Computed values

According to LAK on r²SCAN geometries, an In atom (bonded to 5 O; 2.89 Å from the defect) at interstitial H (charge +1; as a hydroxyl; nearest metals Zn at 2.5 Å, Ga at 2.5 Å, In at 2.6 Å, Zn at 2.6 Å and In at 2.9 Å) in InGaZnO4 in the amorphous state (remark: such values missed their lab check, which had only other elements; a learned potential made the glass; includes a lasting rearrangement of the glass) has a C_Q(¹¹⁵In) of -130 MHz.

At the transition-state theory on optB88-vdW//r²SCAN+rVV10 level, methoxo(methyl)bis(methylcyclopentadienyl)hafnium adsorbed on Si-CH3-terminated amorphous SiO2 (4.1 groups per nm²) (1.45 nm² cell, gas at 10 Pa) (remark: not checked against measurements; one patch of a glass that a learned potential made; the slab may have a lower form) shows a log10 of the equilibrium fractional coverage by the intact molecule at 250 °C, ignoring reactions of -6.0.

According to r²SCAN+rVV10, the etch step *RuO + *Cl → RuOCl(g) (the Ru is an adatom, and takes Cl from the terrace) on Ru(0001) with 4.0 Cl/nm² on the terrace (1.01 nm² cell) (remark: not checked against measurements; a structure isn't fully relaxed; the open-shell product is less sure) has a reaction energy to the separated products of 5.14 eV and a product desorption energy, starting from its lowest-energy adsorption mode found of 5.70 eV.

According to ωB97M-V//ωB97X-D3(BJ), gaseous PCl(NEt2) (name: chloro(diethylamido)phosphorus) (remark: not checked against measurements) has an adiabatic electron affinity (EA_a) of 1.28 eV.

According to LDA, polar orthorhombic (Pca21) HfO2 (stress-free, single domain, axis 1 the long one and 3 along the polarization as counted from fluorite) (remark: not checked against measurements) has an e33 of -1.47 C m⁻², an e31 of -1.27 C m⁻², an e32 of -1.36 C m⁻², an e15 of -0.16 C m⁻² and an e24 of 0.71 C m⁻².

According to rev-vdW-DF2//r²SCAN+rVV10, the reaction [C4H9S]* + SiH2I2 → I* + [C4H9S]SiH2I at a full inhibitor layer of butanethiol (bound by BuSH → C4H9S* + ½ H2; 5.6 per nm²) on bare TiN(100) (1.78 nm² cell) (remark: not checked against measurements; a higher saddle may lie on the way; an unconfirmed saddle; other bonds change too; the reference layer relaxed to a lower form) has an energy of the transition state with respect to the separated reactants of 1.66 eV and an activation barrier from the adsorbed state of 1.92 eV.

According to DD-RSH-CAM, a Ni interstitial defect (Ni_i) in diamond cubic silicon (remark: a lower state may be missing; less sure for a partly filled d or f shell; this method missed its lab check) has a (+1/0) CTL above the VBM of 0.97 eV and a (+1/0) CTL below the CBM of 0.12 eV.

At the optB88-vdW//r²SCAN+rVV10 level, the reaction O-[C4H12NSi]* + MoO2Cl2 → O-MoOCl2(O[C4H12NSi])* at a full inhibitor layer of bis(dimethylamino)dimethylsilane (bound by SiMe2(NMe2)2 + H* → SiC4H12N* + C2H7N; 1.8 per nm²) on amorphous Al2O3 with 7.2 OH/nm² (1.11 nm² cell) (remark: not checked against measurements; one patch of a glass that a learned potential made; the slab has a lower form) shows an energy of the transition state with respect to the separated reactants of 0.54 eV, an activation barrier from the adsorbed state of 1.99 eV and a reaction energy from the separated reactants to the adsorbed products of -1.03 eV.

At the PBEsol level, the A-type step on the (111) surface of nickel disilicide (fluorite structure, unreconstructed, terrace ending in a whole Si-Ni-Si layer, one layer high, from the vicinal (113) surface with terraces 5.5 Å wide, second lowest-energy edge termination in PBEsol at midway chemical potentials, whose least coordinated atom is Si with 5 neighbours, with 1 more Si atom per period than the crystal and its terraces would have) (remark: the same calculation in r2SCAN+rVV10 missed its lab check) shows a step formation energy per period at chemical potentials midway between the elemental limits of 1010 meV, a ledge energy per unit length at the centre of the chemical potential window set by the pure elements of 265.0 meV/Å, an E_step per period (Ni-rich, μ_Ni = μ of pure Ni) of 1349 meV and an E_step per period (Si-rich, μ_Si = μ of pure Si) of 672 meV.